First-principles data

- Σ59 (553)[1-10] symmetric tilt grain boundary in CsCl-type RuAl: RPBE (remark: not checked against measurements) work of separation of the interface 3.62 J m⁻²
- elemental ruthenium [P6_3/mmc], randomly distributed substitutional Al on Ru sites, concentration of 12.0 per 100 host sites: PBEsol electronic density of states at the Fermi energy, N(E_F) 0.85 states/(eV atom)
- 2H-WSe2 [P63/mmc], interstitial Pt, in the growth that favours it most, with chemical potentials relative to the elements of -0.19 eV for Pt: r2SCAN+rVV10 with HSE06 band edges (remark: a lower state may be missing; not checked against measurements) energy of formation for net charge 0 with the electron chemical potential at the VBM 2.45 eV, defect formation energy with E_F halfway between the VBM and CBM 2.45 eV
- Zn at the [1-10] Σ19 (116) symmetric tilt grain boundary in bcc Mo, 0.61 nm² per solute atom: r2SCAN (remark: not checked against measurements) ΔE_seg,FS from substitutional bulk Mo, minimum-energy site on either fracture surface, negative if bound -1.84 eV